Simulation summary

We ran harmonic transition-state theory on optB88-vdW//rev-vdW-DF2 on the reaction Rh(acac)(cod)* + O* → Rh(cod)* + CH3C(O)2CHC(CH3)O* on Rh(211) precovered with 7.9 O per nm² (1.78 nm² cell, acac: acetylacetonate, cod: 1,5-cyclooctadiene) (remark: the same calculation in rev-vdW-DF2 missed its lab check on clean surfaces' barriers; the surface itself rearranges; the layer rearranges into a higher form than its reference, and a lower one may exist; only an estimate, as no saddle converged; may be too fast, as any rise to the separated fragments isn't counted) and found that its log10 of the forward rate constant in site⁻¹ s⁻¹ at 200 °C and unit coverages is -5.5, its log10 of the forward rate constant in site⁻¹ s⁻¹ at 300 °C and unit coverages is -2.3 and its log10 of the forward rate constant in site⁻¹ s⁻¹ at 400 °C and unit coverages is 0.0.
When the etch reaction CuBr(s) + CO(g) → CuBr(CO)(g) of CuBr (bulk) (F-43m) is calculated with r²SCAN+rVV10, the overall energy of reaction per atom etched is 0.36 eV.
When an In atom (bonded to 5 O; 3.58 Å from the defect) at two interstitial H from a split H2 (charge 0; as one H on metal and a hydroxyl; the metals nearest to either H are Zn at 1.7 Å, Zn at 1.8 Å, In at 2.7 Å, Zn at 2.7 Å and Zn at 2.7 Å) in amorphous phase of In-Ga-Zn-O with 5:1:6 cation stoichiometry is calculated with r2SCAN (remark: not checked against measurements; a learned potential made the glass; with the core hole its sign may differ), the initial-state In 1s core-level shift (CLS) from the mean In binding energy in the defect-free film is 0.06 eV and the initial-state chemical shift of the In 1s XPS binding energy from the same atom's defect-free value is 0.12 eV.
When the aqueous cleavage of the W-O bond of WO2(OH)-OWO2OH (a cluster model of WO3) by H3PO4 (no further explicit waters, etchant at 1 mol/L, an alternative to the lowest path found, a path on which the metal first binds the new group) is calculated with ωB97M-V/SMD//B3LYP-D4 (remark: this method missed its lab check; the metal has fewer neighbors than in many solids, so may react far more easily than its film; the metal may hold too few waters; ωB97M-V's barriers on metals are below measured ones; forms with a further bridge, which can be much lower, were left out), the Gibbs free energy barrier at 25 °C (largest rise from the reactants or any preceding minimum) is 34.2 kJ mol⁻¹.
We ran PBE0-D3(BJ)/SMD//B3LYP-D4 on the aqueous cleavage of the Ge-Ge bond of Ge(OGeH3)3-GeH3 (a cluster model of germanium under its native oxide) by F⁻ (3 additional explicit water molecules, 1 M etchant, associative mechanism) (remark: this method missed its lab check) and found that its relative Gibbs energy of the post-reaction complex (25 °C, separated reactants as zero) is 37.8 kJ mol⁻¹.
When polar orthorhombic (Pca21) HfO2 with Gd on 12.5% of the cation sites and compensating vacancies on 3.12% of the O sites ((111) film at 0% biaxial strain, one quasi-random Hf28Gd4O62 cell, single domain, axis 1 the long one and 3 along the polarization as counted from fluorite) is calculated with LDA (remark: not checked against measurements), the elastic stiffness constant C11 is 354 GPa, the elastic stiffness constant C22 is 389 GPa, the elastic stiffness constant C33 is 390 GPa, the elastic stiffness constant C23 is 140 GPa, the elastic stiffness constant C13 is 129 GPa and the elastic stiffness constant C12 is 156 GPa.
We ran harmonic transition-state theory on optB88-vdW//rev-vdW-DF2 on dissociation of adsorbed CH3C(CH2)CH3 into CH3C(CH2)CH2* and H* on Al-terminated Ni2Al3(10-11) (remark: the same calculation in rev-vdW-DF2 missed its lab check on barriers) and found that its log10 of the forward rate constant in s⁻¹ at 200 °C is 1.7, its log10 of the forward rate constant in s⁻¹ at 300 °C is 3.7, its log10 of the forward rate constant in s⁻¹ at 400 °C is 5.2, its common logarithm of the rate constant of the back reaction in s⁻¹ per site, at 300 °C and unit coverages is 1.3 and its log10 of the reactive sticking coefficient at 300 °C is -0.5.
We ran r²SCAN+rVV10 on the etch step (*O)2SiF2 + HF(g) + NH3(g) → (*O)SiF3 + *OH + NH3(g) (HF breaking the Si-O back bond, with NH3 as the proton's relay) on hydroxylated low-quartz SiO2(0001) with 9.7 geminal Si-OH per nm² (surface area of 1.44 nm² per cell) (remark: not checked against measurements) and found that its E_coads of both molecules before reaction (negative if bound) is -1.56 eV, its overall reaction energy, separated reactants to separated products is -0.09 eV, its best-site net reaction energy including product desorption, relative to the separated reactants is -0.45 eV and its reaction energy to the adsorbed products, referenced to the separated reactants, excluding desorption is -0.75 eV.
We ran rev-vdW-DF2 on RuCp2 adsorbed on Al-terminated RuAl(100) precovered with 16.1 H per nm² (in-plane cell area 1.61 nm²) and found that its q_ads (Bader) is 0.03 e, its work function shift upon adsorption is -1.12 eV and its wavenumber of the stiffest harmonic adsorbate mode is 3159 1/cm.
When nitrogen at the Σ17 (530) symmetric grain boundary with tilt axis [001] in body-centred cubic tungsten (at interstitial sites, 1.14 atoms nm⁻² of solute) is calculated with PBEsol + Landauer transport (remark: the same calculation in r2SCAN missed its lab check on pure metals' clean boundaries; may not be converged), the solute-induced increase in specific grain boundary resistance is -0.010 fΩ m², the area-normalized resistance is 1.39 fΩ m², the mean electron reflection probability is 56.2 % and the Landauer–Büttiker conductance per unit area is 0.4038 ×10¹⁵ S/m².
When a Zn atom (bonded to 4 O; 3.75 Å from the defect) at interstitial H (charge -1; as a hydroxyl; nearest metals Zn at 2.3 Å, Zn at 2.4 Å, In at 3.0 Å, Ga at 3.0 Å and In at 3.0 Å) in a-InGaZnO4 obtained at a quenching rate of 270 K ps⁻¹ is calculated with r2SCAN (remark: not checked against measurements; a learned potential made the glass; metals trap two of the electrons, and in HSE06 such forms are almost never as stable as charge +1; without the cell's charged background, about 0.2 eV higher per unit of positive charge; with the core hole its sign may differ), the initial-state Zn 1s core-level shift (CLS) from the mean Zn binding energy in the defect-free film is -0.11 eV and the initial-state chemical shift of the Zn 1s XPS binding energy from the same atom's defect-free value is -0.11 eV.
When a polar orthorhombic HfO2(001) thin film (space group Pca2_1) with silicon-terminated WSi2(001) top and bottom electrodes shorted together (8 cation planes thick, tetragonal WSi2 strained to fit the film, abrupt single-domain model, polarization counted from cubic fluorite, polarized from bottom to top, with one O moved from the film's outermost layer into the electrode at the bottom interface, one per 52 Å², neutral cell) is calculated with LDA on r²SCAN+rVV10 geometries (remark: the same calculation in r2SCAN+rVV10 missed its lab check), the energy to transfer that O atom into the electrode is 3.49 eV.
We ran TASK on V_O–H complex near the a-HfO2/a-Al2O3 interface (depth in a-Al2O3 = 0.1 Å, relative to interface 1) (remark: one site in one model; the passivant doesn't stay bonded at the defect; the defect moves or rebonds away from this site; its depth differs with its charge; the same calculation in HSE06 missed its lab check) and found that its +3/+1 CTL referenced to the VBM of amorphous HfO2 is 3.19 eV.
We ran r²SCAN molecular dynamics on one impact of a neutral 50 eV Ar atom on amorphous Si3N4 bearing fluorine and NH in a rearranged geometry (incident at 75° from the normal, on a line that passes 0.80 Å from H 0.7 Å above the top and 1.53 Å from N at the top, slab at 0 K, depths below the host's highest atom, negative above it) (remark: one trajectory, not a mean; a learned potential made the glass) and found that its slab kinetic energy at 0.8 fs is 0.00 eV, its slab kinetic energy at 5 fs is 0.00 eV, its slab kinetic energy at 9.2 fs is 0.02 eV, its slab kinetic energy at 13.5 fs is 0.70 eV, its slab kinetic energy at 18.2 fs is 2.96 eV and its slab kinetic energy at 22.9 fs is 2.49 eV.
When the dissociation of adsorbed (CH3)3CNH2 into adsorbed CH3C(CH2)(CH3)NH2 and H on CO-precovered Ru(0001) (7.9 CO per nm²) (in-plane cell area 1.02 nm²) is calculated with r²SCAN+rVV10//rev-vdW-DF2 (remark: the same calculation in rev-vdW-DF2 missed its lab check on clean surfaces' barriers), the ETS − EIS, with the adsorbed reactant as initial state is 0.69 eV and the transition-state energy relative to that on the clean surface, both referenced to the gas phase is -0.39 eV.
We ran PBEsol on HSE06 geometries on Au on Ge's site in diamond-cubic Ge (Fd-3m) (at the measured lattice, charge 0, spin 1/2, about Cs symmetry, nucleus: Ge with 4 Ge at 2.45 Å, 4.0 Å from the atom with the most spin, mean of 2 alike) (remark: sensitive to the k-mesh) and found that its net spin within the atom's Voronoi cell is 0.031 electrons.
We ran r²SCAN+rVV10 on a wurtzite-phase Al0.67Sc0.33N(0001) layer between two molybdenum (110) contacts held at the same potential (8 cation planes thick, ordered alloy with zigzag chains of the rarer cation, bcc Mo strained to fit the film, single domain, with In in place of all the outermost cations at its top interface, polarized away from the top interface) (remark: not checked against measurements; an interface reacted) and found that its Ez in the film (+z along the out-of-plane polarization) is -0.7 MV/cm.
When Na on Sn's site next to Y on Sn's site in α-SnO (P4/nmm) (charge 0, atom: Na with 4 O at 2.30 to 2.35 Å, part of the defect) is calculated with HSE06 ΔSCF on r²SCAN geometries (remark: such values missed their lab check, which had only other elements), the Na 1s XPS chemical shift vs. Na on the Sn site (q = -1) is 0.29 eV.
When the aq. reaction forming Si(OH)4 plus SiH(SiH3)3 from H2O plus Si(OH)3(Si(SiH3)3) (1 M undissociated species in pure water, implicit solvent only) is calculated with ωB97M-V/SMD//B3LYP-D4 (remark: checked against only a few measurements), the Gibbs free energy of reaction at 25 °C is -113.2 kJ mol⁻¹ and the ΔE_rxn (electronic) is -92.7 kJ mol⁻¹.
We ran CCSD(T)//ωB97X-D3(BJ) on the appearance of F⁺ from gaseous OsO3F2 under electron impact (co-products: OsO3F + 2 e⁻) (remark: not checked against measurements; some of this molecule's thresholds have a large triples correction) and found that its thermodynamic threshold (T = 0 K) is 20.53 eV.
When Rh on the B site (Rh_B) in cubic BAs (F-43m) is calculated with DD-RSH-CAM (remark: less sure for a partly filled d or f shell), the (1+/0) defect level above the top of the valence band is 0.64 eV, the (1+/0) defect level below the bottom of the conduction band is 1.16 eV, the (0/1-) defect level above the top of the valence band is 1.48 eV and the (0/1-) defect level below the bottom of the conduction band is 0.32 eV.
We ran r2SCAN on an O atom (bonded to 1 In and 2 Ga; 2.72 Å from the defect) at interstitial H (charge -1; as H on metal; nearest metals In at 1.7 Å, In at 3.0 Å, Ga at 3.1 Å, Ga at 3.3 Å and Ga at 3.6 Å) in amorphous phase of In-Ga-Zn-O with 2:3:1 cation stoichiometry (remark: not checked against measurements; a learned potential made the glass; usually not the lowest form at this charge; without the cell's charged background, about 0.2 eV higher per unit of positive charge; with the core hole its sign may differ) and found that its initial-state O 1s core-level shift (CLS) from the mean O binding energy in the defect-free film is 0.23 eV and its initial-state chemical shift of the O 1s XPS binding energy from the same atom's defect-free value is -0.11 eV.
When interstitial Pt (Pt_i) in HfZrO4 (P21) (ordered alloy) is calculated with r²SCAN with HSE06 band edges (remark: a lower state may be missing; such peaks were too low in GaN), the peak photon energy emitted if electron capture by the +1 charge state is radiative is 1.46 eV.
When the recoil ejection of Co from the surface of bare Co(0001) (kick along the outward normal to the Co atom, which has 9 Co-Co bonds to the surface and is outermost, 0.63 nm² cell at 0 K, one trajectory after a recoil of 6.708 eV) is calculated with r²SCAN molecular dynamics, the surface-normal KE of Co (t = 108.7 fs) is 1.03 eV, the surface-normal KE of Co (t = 140.84 fs) is 0.69 eV and the surface-normal KE of Co (t = 175.39 fs) is 0.52 eV.